Relaxed structures from a DFT study of C on Si's site near the interface of nitrided SiO2 on the polar faces of 4H-SiC

They can include metastable forms and reference structures, such as a clean host or a free molecule. Learned potentials proposed many of the starting structures, and made any amorphous part.

A periodic cell (C84H3N13O62Si121, charge +1, net moment 1 μB), relaxed in r2SCAN:
283
Lattice="11.0972 0 0 -0.4268 11.089 0 -0.4669 -0.38 26.8402" pbc="T T T"
C 7.98 0.692 0.547
C 2.025 2.053 0.709
C 3.286 7.287 0.7
C 0.207 7.939 0.689
C 10.124 2.934 0.793
C 6.34 6.507 0.762
N 5.001 1.367 0.93
C 1.211 5.05 0.863
N 8.372 8.776 0.894
N 5.403 9.556 0.873
N 2.446 10.24 0.944
N 10.539 10.962 0.898
N 7.092 3.597 0.976
N 4.191 4.275 0.976
N 9.246 5.815 1.014
Si 9.724 1.127 1.304
Si 5.027 7.844 1.286
Si 1.991 8.542 1.338
Si 10.044 9.279 1.295
Si 7.101 9.998 1.256
Si 1.574 0.317 1.355
Si 6.677 1.892 1.354
Si 3.754 2.579 1.362
Si 0.76 3.324 1.422
Si 8.773 4.127 1.434
Si 5.84 4.767 1.438
Si 2.942 5.507 1.422
Si 8.047 7.067 1.41
Si 4.136 10.748 1.363
Si -0.162 6.24 1.467
C 9.68 1.123 3.215
C 6.706 1.844 3.249
C 4.992 7.761 3.206
C 1.99 8.486 3.237
C 10.124 9.227 3.214
C 7.126 10.017 3.191
C 1.575 0.367 3.251
C 3.709 2.579 3.263
C 0.742 3.322 3.293
C 8.828 4.076 3.305
C 5.853 4.816 3.308
C 2.88 5.552 3.296
C -0.121 6.275 3.322
C 7.978 7.045 3.287
C 4.139 10.721 3.255
Si 8.835 10.475 3.845
Si 6.274 0.127 3.88
Si 3.284 0.857 3.891
Si 0.297 1.593 3.883
Si 8.404 2.341 3.89
Si 5.422 3.077 3.901
Si 2.45 3.816 3.911
Si 10.545 4.548 3.924
Si 7.554 5.316 3.925
Si 4.58 6.049 3.906
Si 1.589 6.774 3.909
Si 9.689 7.525 3.908
Si 6.698 8.285 3.862
Si 3.708 8.993 3.865
Si 0.72 9.727 3.873
C 6.274 0.121 5.788
C 3.288 0.857 5.792
C 0.297 1.592 5.781
C 8.408 2.336 5.788
C 5.427 3.077 5.796
C 2.444 3.817 5.801
C 10.547 4.552 5.81
C 7.554 5.31 5.812
C 4.577 6.047 5.799
C 1.587 6.773 5.804
C 9.688 7.521 5.8
C 6.695 8.267 5.777
C 3.71 8.988 5.779
C 0.725 9.721 5.777
C 8.834 10.465 5.758
Si 1.579 0.355 6.394
Si 9.686 1.096 6.39
Si 6.703 1.844 6.415
Si 3.722 2.583 6.413
Si 0.735 3.318 6.41
Si 8.83 4.069 6.407
Si 5.848 4.807 6.423
Si 2.873 5.543 6.415
Si -0.128 6.287 6.412
Si 7.978 7.036 6.42
Si 4.994 7.768 6.414
Si 2.006 8.496 6.419
Si 10.115 9.242 6.406
Si 7.128 9.982 6.406
Si 4.14 10.712 6.41
C 1.581 0.345 8.282
C 9.685 1.09 8.277
C 6.702 1.846 8.312
C 3.725 2.581 8.303
C 0.736 3.316 8.303
C 8.825 4.073 8.287
C 5.843 4.803 8.32
C 2.876 5.536 8.302
C -0.131 6.289 8.298
C 7.983 7.032 8.325
C 4.996 7.759 8.313
C 2.006 8.49 8.329
C 10.119 9.244 8.309
C 7.128 9.976 8.312
C 4.139 10.708 8.316
Si -0.122 -0.12 8.921
Si 7.981 0.614 8.933
Si 4.994 1.348 8.94
Si 2.029 2.052 8.9
Si 10.091 2.823 8.868
Si 7.128 3.575 8.937
Si 1.163 5.073 8.9
Si 9.268 5.788 8.934
Si 6.273 6.527 8.947
Si 3.295 7.251 8.945
Si 0.288 8.005 8.948
Si 8.418 8.76 8.949
Si 5.419 9.476 8.947
Si 2.428 10.218 8.947
Si 4.141 4.302 8.957
C 10.082 2.822 10.724
C -0.124 -0.103 10.833
C 7.979 0.619 10.839
C 4.986 1.345 10.842
C 2.03 2.023 10.781
C 7.135 3.579 10.839
C 1.164 5.078 10.775
C 9.276 5.787 10.842
C 4.141 4.29 10.881
C 6.281 6.523 10.851
C 3.298 7.227 10.854
C 0.278 8.005 10.874
C 8.432 8.774 10.867
C 5.413 9.463 10.858
C 2.421 10.205 10.87
Si 0.726 3.303 11.171
Si 9.694 1.137 11.431
Si 6.689 1.857 11.447
Si 8.861 4.052 11.437
Si 7.998 7.034 11.439
Si 2 8.462 11.445
Si 1.56 0.332 11.511
Si 3.689 2.556 11.485
Si 5.861 4.798 11.49
Si 2.847 5.507 11.507
Si -0.118 6.258 11.497
Si 4.995 7.726 11.498
Si 10.146 9.297 11.487
Si 7.118 9.986 11.461
Si 4.138 10.71 11.463
C 0.728 3.275 12.903
C 9.695 1.175 13.338
C 6.666 1.87 13.322
C 8.028 7.065 13.301
C 2.148 8.291 13.269
C 3.634 2.523 13.409
C 8.899 4.045 13.358
C 5.899 4.804 13.412
C 4.998 7.692 13.435
C 7.108 9.994 13.357
C 4.129 10.697 13.354
C 2.831 5.451 13.467
C -0.113 6.242 13.466
C 10.233 9.41 13.466
C 1.472 0.189 13.616
Si 0.297 1.816 13.949
Si 8.377 2.368 13.931
Si 2.2 3.684 13.927
Si -0.384 4.36 13.923
Si 7.669 5.324 13.929
Si 3.729 8.971 13.914
Si 6.241 0.157 13.972
Si 5.394 3.092 14.018
Si 9.711 7.6 13.963
Si 6.721 8.246 13.991
Si 8.768 10.591 13.963
Si 3.281 0.786 14.087
Si 4.559 5.938 14.084
Si 1.588 6.718 14.093
C 0.334 10.024 14.2
C 0.702 3.267 15.235
O 7.969 5.435 15.543
H 6.72 8.241 15.471
O 3.448 9.076 15.523
N 0.55 9.575 15.517
O 8.371 2.207 15.569
N 9.421 7.803 15.647
O 8.535 10.761 15.596
N 6.282 0.412 15.718
O 3.614 0.923 15.695
O 4.558 5.681 15.727
N 5.344 3.089 15.779
N 1.628 6.991 15.853
Si 7.9 0.782 16.218
Si 2.034 8.68 16.175
Si 5.029 1.456 16.345
H 0.672 3.249 16.323
Si 9.005 6.313 16.417
O 10.431 5.516 16.625
Si 10.345 8.861 16.614
Si 5.029 4.498 16.764
Si 0.618 6.396 17.154
O -0.018 7.822 17.629
O 6.172 5.169 17.712
O 2.222 9.033 17.711
O 7.913 0.927 17.788
O 8.321 6.705 17.787
O 9.739 9.818 17.759
O 3.942 3.964 17.879
O 4.872 1.527 17.959
Si 6.946 6.324 18.538
O 1.173 5.798 18.565
O 6.11 7.699 18.654
O 0.443 0.624 18.767
Si 4.031 2.641 18.83
O 2.539 2.107 19.135
Si 10.076 10.532 19.183
Si 7.669 0.435 19.303
Si 2.44 9.037 19.311
O 6.118 10.35 19.32
O 3.974 8.723 19.636
Si 1.754 0.839 19.708
Si 5.572 8.847 19.662
O 2.235 10.582 19.736
O 9.1 -0.109 19.781
O 7.473 5.785 19.955
Si 0.71 6.474 20.016
O 1.458 7.937 19.998
O 10.172 6.262 20.114
O 7.432 1.779 20.157
O 4.736 2.877 20.25
O -0.346 9.821 20.509
Si 8.855 5.529 20.769
O 9.001 3.902 20.889
O 6.063 8.46 21.144
O 1.218 0.973 21.244
Si 7.984 2.723 21.371
O 1.241 5.767 21.371
Si 5.204 2.65 21.781
Si 0.162 10.665 21.836
O 6.631 3.401 21.971
O 7.513 10.433 22.088
O 5.484 1.095 22.167
O 8.6 6.15 22.225
O 8.722 1.802 22.484
Si 6.531 9.214 22.481
O 10.451 -0.139 22.806
O 4.043 3.139 22.776
O 1.276 9.932 22.759
Si 8.919 0.27 22.981
Si 1.321 5.82 22.987
O 5.279 9.83 23.289
O 7.318 8.176 23.389
Si 5.266 0.269 23.546
O 1.868 4.394 23.479
Si 7.734 6.632 23.482
O 2.365 6.957 23.454
O 6.406 5.723 23.671
O -0.078 6.122 23.729
O 3.695 0.281 23.826
Si 3.2 3.686 24.032
Si 2.035 10.387 24.127
O 8.529 -0.034 24.538
O 4.607 7.343 24.715
O 6.094 0.899 24.809
O 4.193 4.713 24.791
Si 5.306 5.881 24.836
O 8.651 6.586 24.793
Si 3.01 7.562 24.798
O 2.598 9.102 24.908
O 1.499 0.15 25.099
O 2.635 2.569 25.061
Si 10.128 6.058 25.083
O -0.057 2.174 25.201
O 8.272 2.341 25.335
O 9.948 4.476 25.447
Si 7.572 0.857 25.511
Si 1.422 1.667 25.668
Si 9.724 2.912 25.811
O 2.524 6.74 26.12
O -0.281 7.134 26.121
O 6.143 5.863 26.213
H 0.784 4.678 26.612

A periodic cell (C84H3N13O62Si121, charge +1, net moment 1 μB), relaxed in r2SCAN:
283
Lattice="11.0972 0 0 -0.4268 11.089 0 -0.4669 -0.38 26.8402" pbc="T T T"
C 7.986 0.699 0.547
C 2.03 2.062 0.708
C 3.292 7.297 0.705
C 0.212 7.95 0.697
C 10.128 2.945 0.795
C 6.343 6.516 0.769
N 5.008 1.375 0.934
C 1.216 5.061 0.864
N 8.379 8.785 0.899
N 5.41 9.565 0.878
N 2.455 10.249 0.947
N 10.547 10.971 0.902
N 7.099 3.606 0.981
N 4.198 4.284 0.979
N 9.252 5.825 1.019
Si 9.731 1.136 1.307
Si 5.033 7.854 1.294
Si 1.998 8.552 1.345
Si 10.051 9.289 1.304
Si 7.108 10.006 1.262
Si 1.581 0.326 1.359
Si 6.685 1.899 1.357
Si 3.761 2.588 1.365
Si 0.765 3.333 1.424
Si 8.78 4.136 1.44
Si 5.846 4.776 1.444
Si 2.948 5.516 1.425
Si 8.053 7.076 1.415
Si 4.144 10.756 1.369
Si -0.155 6.251 1.473
C 9.69 1.13 3.219
C 5.001 7.77 3.213
C 1.999 8.496 3.243
C 10.133 9.236 3.221
C 7.136 10.024 3.198
C 1.585 0.376 3.255
C 6.718 1.851 3.252
C 3.718 2.587 3.265
C 0.751 3.331 3.296
C 8.838 4.084 3.309
C 5.863 4.824 3.312
C 2.888 5.562 3.298
C -0.112 6.285 3.327
C 7.987 7.054 3.292
C 4.149 10.729 3.261
Si 6.284 0.134 3.887
Si 3.293 0.865 3.896
Si 0.307 1.601 3.887
Si 8.415 2.347 3.895
Si 5.434 3.083 3.902
Si 2.46 3.826 3.915
Si 10.555 4.558 3.927
Si 7.565 5.325 3.93
Si 4.59 6.058 3.911
Si 1.598 6.783 3.915
Si 9.698 7.535 3.914
Si 6.707 8.293 3.871
Si 3.717 9.002 3.873
Si 0.729 9.736 3.881
Si 8.845 10.483 3.853
C 6.287 0.126 5.795
C 3.3 0.864 5.796
C 0.311 1.6 5.787
C 8.424 2.341 5.794
C 5.445 3.083 5.793
C 2.459 3.829 5.805
C 10.56 4.564 5.811
C 7.569 5.318 5.815
C 4.59 6.055 5.803
C 1.598 6.784 5.811
C 9.7 7.53 5.806
C 6.704 8.273 5.787
C 3.72 8.995 5.787
C 0.737 9.729 5.787
C 8.848 10.47 5.768
Si 1.592 0.362 6.406
Si 9.703 1.1 6.4
Si 6.719 1.849 6.419
Si 3.74 2.591 6.409
Si 0.746 3.329 6.408
Si 8.845 4.075 6.41
Si 5.863 4.813 6.42
Si 2.887 5.557 6.422
Si -0.116 6.298 6.418
Si 7.992 7.044 6.428
Si 5.002 7.774 6.426
Si 2.017 8.505 6.43
Si 10.129 9.249 6.421
Si 7.142 9.987 6.417
Si 4.151 10.72 6.419
C 1.597 0.354 8.297
C 9.706 1.088 8.289
C 6.721 1.847 8.316
C 3.75 2.592 8.291
C 0.748 3.33 8.294
C 8.844 4.076 8.289
C 5.863 4.806 8.312
C 2.891 5.556 8.312
C -0.117 6.303 8.306
C 7.999 7.037 8.332
C 5 7.765 8.328
C 2.016 8.503 8.342
C 10.137 9.247 8.328
C 7.147 9.978 8.324
C 4.153 10.713 8.325
Si 8.002 0.615 8.943
Si 5.012 1.353 8.942
Si 2.05 2.076 8.879
Si 10.109 2.823 8.871
Si 7.146 3.577 8.935
Si 4.16 4.314 8.945
Si 1.177 5.085 8.897
Si 9.285 5.79 8.938
Si 6.286 6.53 8.939
Si -0.103 -0.122 8.95
Si 3.293 7.275 8.979
Si 0.309 8.014 8.974
Si 8.439 8.762 8.97
Si 5.437 9.482 8.954
Si 2.444 10.223 8.968
C 2.064 2.074 10.735
C 10.104 2.813 10.725
C 8.005 0.613 10.848
C 5.008 1.345 10.846
C 7.156 3.575 10.836
C 1.181 5.096 10.766
C 9.295 5.781 10.846
C 6.29 6.519 10.83
C -0.089 -0.118 10.875
C 4.164 4.312 10.856
C 3.278 7.272 10.92
C 0.305 8.004 10.914
C 8.46 8.765 10.898
C 5.436 9.465 10.86
C 2.437 10.221 10.898
Si 0.747 3.32 11.153
Si 6.715 1.852 11.45
Si 8.885 4.041 11.437
Si 8.001 7.015 11.429
Si 1.61 0.408 11.492
Si 9.723 1.123 11.45
Si 3.722 2.583 11.463
Si 5.88 4.796 11.47
Si 2.865 5.516 11.493
Si -0.102 6.255 11.507
Si 5.013 7.727 11.483
Si 7.14 9.982 11.474
Si 4.161 10.706 11.476
Si 1.98 8.516 11.559
Si 10.184 9.269 11.558
C 0.742 3.338 12.881
C 6.7 1.856 13.325
C 7.981 6.991 13.287
C 1.659 0.637 13.375
C 9.734 1.14 13.357
C 3.718 2.581 13.379
C 8.921 4.022 13.359
C 5.915 4.785 13.387
C 2.867 5.437 13.431
C 5.025 7.663 13.385
C 7.117 9.979 13.367
C 4.162 10.673 13.38
C -0.11 6.238 13.487
C 2.049 8.413 13.534
C 10.131 9.277 13.587
Si 0.35 1.846 13.911
Si 8.417 2.337 13.932
Si 2.234 3.683 13.898
Si -0.363 4.362 13.924
Si 7.652 5.263 13.92
Si 6.27 0.143 13.976
Si 3.361 0.855 14.022
Si 5.438 3.095 14.007
Si 9.609 7.482 13.972
Si 6.722 8.219 13.977
Si 3.829 8.928 13.954
Si 8.777 10.548 13.994
Si 4.59 5.919 14.057
Si 1.626 6.613 14.102
N 1.272 9.042 14.695
C -0.011 9.306 14.749
C 0.748 3.28 15.207
H 6.686 8.204 15.455
O 8.398 2.189 15.572
O 7.896 5.317 15.551
O 3.754 8.788 15.596
O 8.526 10.729 15.625
N 6.294 0.407 15.721
O 3.628 0.927 15.652
O 4.596 5.671 15.703
N 9.263 7.663 15.655
N 5.368 3.084 15.772
N 1.746 6.738 15.886
Si 2.291 8.375 16.125
Si 7.907 0.775 16.223
Si 5.036 1.451 16.327
H 0.735 3.248 16.296
Si 8.945 6.171 16.43
Si 10.193 8.79 16.532
O 10.404 5.427 16.587
Si 5.021 4.483 16.755
Si 0.592 6.301 17.117
O -0.008 7.782 17.449
O 2.165 9.027 17.564
O 7.921 0.937 17.791
O 3.904 3.94 17.84
O 6.114 5.153 17.764
O 8.334 6.535 17.84
O 9.689 9.712 17.759
O 4.853 1.512 17.938
O 1.091 5.753 18.565
Si 6.923 6.289 18.576
O 6.159 7.71 18.639
O 0.381 0.565 18.716
Si 3.986 2.616 18.793
O 2.486 2.076 19.056
Si 2.403 9.016 19.182
Si 10.032 10.466 19.162
Si 7.645 0.416 19.287
O 6.071 10.354 19.273
O 3.941 8.683 19.463
Si 1.708 0.804 19.63
Si 5.534 8.849 19.607
O 2.2 10.552 19.617
O 9.058 -0.176 19.766
O 1.416 7.93 19.881
O 7.409 5.807 20.029
Si 0.659 6.472 19.997
O 7.407 1.751 20.149
O 10.124 6.271 20.12
O 4.665 2.838 20.231
O -0.369 9.786 20.495
O 8.966 3.886 20.85
Si 8.821 5.516 20.783
O 5.936 8.504 21.124
O 1.209 0.938 21.177
Si 7.948 2.713 21.349
O 1.213 5.821 21.368
Si 5.164 2.638 21.758
Si 0.141 10.654 21.808
O 6.589 3.4 21.924
O 7.478 10.427 22.071
O 5.462 1.091 22.167
O 8.614 6.083 22.267
O 8.68 1.802 22.474
Si 6.483 9.215 22.458
O 10.424 -0.127 22.764
O 4.02 3.142 22.763
O 1.255 9.945 22.75
Si 8.888 0.267 22.959
Si 1.305 5.843 22.986
O 7.292 8.148 23.309
O 5.27 9.835 23.319
O 1.852 4.407 23.452
Si 7.725 6.618 23.486
O 2.36 6.967 23.454
Si 5.253 0.277 23.556
O 6.402 5.706 23.688
O -0.085 6.144 23.741
O 3.68 0.29 23.828
Si 3.18 3.698 24.017
Si 2.017 10.397 24.121
O 8.512 -0.034 24.52
O 4.604 7.349 24.708
O 6.087 0.914 24.812
O 4.172 4.724 24.78
Si 5.293 5.882 24.841
O 8.641 6.629 24.8
Si 3.007 7.574 24.798
O 2.584 9.112 24.899
O 2.62 2.583 25.049
O 1.482 0.161 25.094
Si 10.114 6.078 25.091
O -0.06 2.194 25.201
O 8.273 2.343 25.334
O 9.927 4.493 25.445
Si 7.569 0.861 25.507
Si 1.415 1.678 25.667
Si 9.719 2.926 25.813
O 2.528 6.756 26.124
O -0.282 7.146 26.129
O 6.128 5.864 26.218
H 0.785 4.69 26.613

A periodic cell (C84H3N13O62Si121, charge +2), relaxed in r2SCAN:
283
Lattice="11.0972 0 0 -0.4268 11.089 0 -0.4669 -0.38 26.8402" pbc="T T T"
C 7.98 0.697 0.543
C 2.023 2.055 0.705
C 3.277 7.277 0.679
C 0.211 7.933 0.672
C 10.123 2.936 0.79
C 6.333 6.506 0.75
N 5 1.371 0.928
C 1.209 5.049 0.861
N 8.374 8.78 0.893
N 5.402 9.563 0.87
N 2.447 10.247 0.944
N 10.539 10.965 0.898
N 7.089 3.601 0.975
N 4.187 4.276 0.976
N 9.242 5.819 1.013
Si 7.101 10.008 1.244
Si 1.572 0.326 1.347
Si 9.72 1.134 1.295
Si 6.677 1.894 1.344
Si 5.026 7.857 1.276
Si 1.991 8.559 1.331
Si 10.043 9.289 1.287
Si 3.75 2.579 1.354
Si 0.758 3.322 1.415
Si 8.771 4.126 1.424
Si 5.835 4.766 1.432
Si 2.938 5.501 1.42
Si 8.046 7.072 1.403
Si 4.137 10.757 1.356
Si -0.164 6.236 1.46
C 1.576 0.37 3.247
C 9.681 1.124 3.209
C 6.706 1.847 3.244
C 4.988 7.762 3.195
C 1.992 8.486 3.227
C 10.126 9.227 3.208
C 7.125 10.019 3.185
C 3.709 2.582 3.26
C 0.742 3.325 3.29
C 8.827 4.078 3.299
C 5.85 4.818 3.305
C 2.877 5.554 3.294
C -0.124 6.277 3.317
C 7.973 7.048 3.283
C 4.139 10.725 3.252
Si 8.831 10.483 3.84
Si 6.272 0.134 3.877
Si 3.282 0.864 3.89
Si 0.294 1.599 3.879
Si 8.401 2.345 3.886
Si 5.42 3.08 3.898
Si 2.448 3.819 3.911
Si 10.542 4.55 3.919
Si 7.551 5.318 3.921
Si 4.576 6.053 3.905
Si 1.586 6.775 3.906
Si 9.686 7.528 3.904
Si 6.695 8.292 3.861
Si 3.708 9.003 3.866
Si 0.716 9.737 3.871
C 6.275 0.124 5.784
C 3.289 0.86 5.79
C 0.298 1.593 5.777
C 8.41 2.337 5.783
C 5.429 3.08 5.793
C 2.445 3.822 5.801
C 10.547 4.554 5.803
C 7.554 5.311 5.807
C 4.576 6.05 5.798
C 1.585 6.777 5.801
C 9.685 7.522 5.795
C 6.69 8.269 5.775
C 3.709 8.991 5.775
C 0.726 9.722 5.773
C 8.835 10.465 5.752
Si 1.582 0.358 6.397
Si 9.689 1.094 6.392
Si 6.707 1.844 6.418
Si 3.726 2.586 6.416
Si 0.737 3.319 6.41
Si 8.833 4.067 6.408
Si 5.85 4.808 6.426
Si 2.875 5.548 6.422
Si -0.128 6.285 6.412
Si 7.977 7.034 6.422
Si 4.992 7.767 6.424
Si 2.008 8.497 6.424
Si 10.116 9.241 6.41
Si 7.128 9.982 6.409
Si 4.143 10.714 6.415
C 1.582 0.349 8.28
C 9.687 1.089 8.274
C 6.703 1.85 8.31
C 3.728 2.591 8.3
C 0.734 3.319 8.296
C 8.824 4.075 8.284
C 5.843 4.808 8.318
C 2.873 5.55 8.308
C -0.136 6.291 8.291
C 7.977 7.034 8.32
C 4.985 7.765 8.321
C 2.002 8.498 8.323
C 10.118 9.246 8.305
C 7.128 9.98 8.307
C 4.139 10.714 8.314
Si -0.116 -0.123 8.938
Si 7.986 0.612 8.943
Si 4.998 1.351 8.949
Si 2.034 2.056 8.905
Si 10.093 2.82 8.875
Si 7.13 3.577 8.945
Si 1.163 5.074 8.906
Si 9.268 5.788 8.941
Si 4.143 4.311 8.966
Si 6.27 6.531 8.956
Si 3.281 7.267 8.977
Si 0.292 8.003 8.955
Si 8.419 8.758 8.955
Si 5.423 9.479 8.958
Si 2.432 10.219 8.959
C 10.082 2.819 10.724
C -0.11 -0.112 10.837
C 7.986 0.62 10.839
C 4.989 1.356 10.841
C 2.041 2.033 10.774
C 7.134 3.586 10.839
C 1.159 5.081 10.77
C 9.268 5.787 10.84
C 6.267 6.534 10.85
C 4.138 4.312 10.877
C 3.261 7.266 10.894
C 0.276 7.996 10.856
C 8.43 8.771 10.856
C 5.418 9.472 10.858
C 2.425 10.216 10.862
Si 0.721 3.312 11.18
Si 7.984 7.04 11.45
Si 1.577 0.35 11.543
Si 9.705 1.13 11.454
Si 6.693 1.864 11.461
Si 3.69 2.581 11.496
Si 8.858 4.054 11.454
Si 5.856 4.812 11.504
Si 2.831 5.529 11.521
Si -0.128 6.259 11.508
Si 4.973 7.744 11.516
Si 1.953 8.507 11.515
Si 10.146 9.275 11.503
Si 7.124 9.988 11.481
Si 4.137 10.72 11.477
C 0.747 3.252 12.906
C 9.725 1.149 13.345
C 6.683 1.869 13.324
C 8.006 7.06 13.303
C 3.658 2.562 13.402
C 8.905 4.029 13.365
C 5.899 4.817 13.412
C 4.938 7.72 13.426
C 1.843 8.588 13.411
C 10.289 9.327 13.43
C 7.147 9.987 13.364
C 4.152 10.704 13.356
C 2.809 5.504 13.451
C -0.125 6.216 13.458
C 1.551 0.206 13.552
Si 8.402 2.345 13.946
Si 2.2 3.713 13.936
Si -0.374 4.34 13.938
Si 7.669 5.326 13.945
Si 3.644 9.006 13.932
Si 6.268 0.146 13.98
Si 0.357 1.758 13.95
Si 5.408 3.105 14.027
Si 9.704 7.586 13.959
Si 6.689 8.253 13.996
C 0.683 9.674 14.027
Si 8.858 10.537 13.982
Si 3.301 0.811 14.06
Si 4.538 5.958 14.087
Si 1.545 6.766 14.108
C 0.719 3.261 15.231
O 7.977 5.456 15.548
H 6.691 8.231 15.475
O 3.497 8.992 15.549
N 0.683 9.464 15.542
O 8.393 2.189 15.578
N 9.455 7.814 15.642
O 8.563 10.743 15.601
N 6.305 0.405 15.716
O 3.638 0.933 15.668
O 4.552 5.672 15.716
N 5.366 3.091 15.777
N 1.667 6.871 15.862
Si 7.928 0.756 16.225
Si 2.084 8.564 16.22
Si 5.049 1.451 16.338
H 0.695 3.251 16.319
Si 9.005 6.348 16.433
Si 10.452 8.871 16.581
O 10.403 5.505 16.653
Si 5.031 4.498 16.765
Si 0.626 6.347 17.163
O 0.034 7.8 17.616
O 6.17 5.178 17.703
O 9.827 9.811 17.74
O 7.916 0.898 17.794
O 8.278 6.766 17.776
O 2.402 8.787 17.759
O 4.884 1.521 17.947
O 3.944 3.954 17.869
Si 6.919 6.346 18.536
O 1.166 5.757 18.584
O 6.026 7.687 18.672
O 0.363 0.688 18.823
Si 4.027 2.626 18.814
O 2.537 2.087 19.099
Si 10.069 10.516 19.179
Si 7.656 0.393 19.304
O 6.065 10.347 19.334
Si 2.454 8.975 19.352
O 2.171 10.545 19.603
Si 1.738 0.829 19.679
Si 5.555 8.838 19.712
O 9.054 -0.237 19.764
O 7.464 5.797 19.944
O 3.96 8.739 19.851
Si 0.699 6.445 20.022
O 1.438 7.907 20.046
O 10.161 6.255 20.117
O 7.463 1.74 20.169
O 4.725 2.858 20.241
O -0.338 9.827 20.516
Si 8.84 5.53 20.761
O 8.984 3.905 20.886
O 6.17 8.442 21.148
O 1.302 0.944 21.25
Si 7.987 2.712 21.369
O 1.228 5.719 21.373
Si 5.195 2.633 21.768
Si 0.191 10.662 21.831
O 6.624 3.377 21.964
O 7.537 10.45 22.131
O 5.462 1.076 22.157
O 8.594 6.152 22.224
O 8.736 1.821 22.504
Si 6.57 9.213 22.493
O 10.49 -0.104 22.806
O 4.044 3.132 22.774
O 1.285 9.908 22.77
Si 8.957 0.291 22.994
Si 1.324 5.798 22.978
O 5.285 9.807 23.27
O 2.377 6.933 23.447
O 7.338 8.185 23.435
Si 5.271 0.245 23.531
O 1.864 4.381 23.505
Si 7.739 6.636 23.483
O 6.406 5.73 23.671
O -0.066 6.126 23.732
O 3.709 0.251 23.859
Si 3.206 3.673 24.03
Si 2.035 10.369 24.134
O 8.587 -0.01 24.563
O 6.114 0.876 24.791
O 4.198 4.703 24.798
Si 5.306 5.872 24.831
O 8.652 6.567 24.802
O 4.601 7.334 24.751
Si 3.003 7.549 24.787
O 2.572 9.078 24.932
O 1.501 0.137 25.11
O 2.647 2.557 25.068
Si 10.133 6.052 25.07
O -0.056 2.168 25.201
O 8.262 2.362 25.345
Si 7.584 0.863 25.496
O 9.969 4.477 25.461
Si 1.425 1.66 25.656
Si 9.726 2.912 25.802
O 2.515 6.717 26.123
O -0.275 7.147 26.117
O 6.146 5.857 26.216
H 0.785 4.673 26.61
